First-principles data

Task: estimate the RPA@r2SCAN result for PoSe3 (space group Im-3m).
Answer: formation energy 0.2 eV per atom